Calculated properties

formula & case & functional & remark & result \\
\hline
reaction PhEt* + O* → cyclo[C(CHCH3)CHCHCHCHCH]* + OH* on Ru(10-11) & PhEt: ethylbenzene & rev-vdW-DF2 & not checked against measurements & reaction energy at infinite separation of the adsorbed species -0.04 eV \\
amorphous InGaZnO4 of low density (5.24 g/cm³) & In atom (bonded to 5 O; to 6 O without the defect; 3.57 Å from the defect) at interstitial H (charge -1; as a hydroxyl; nearest metals Ga at 2.4 Å, Zn at 2.5 Å, Ga at 2.6 Å, Zn at 2.6 Å and Zn at 3.0 Å) & r2SCAN meta-GGA & such values missed their lab check, which had only other elements; a learned potential made the glass; metals trap two of the electrons, and in HSE06 such forms are almost never as stable as charge +1; includes a lasting rearrangement of the glass & C_Q(¹¹⁵In) -244 MHz; electric field gradient asymmetry parameter 0.89 \\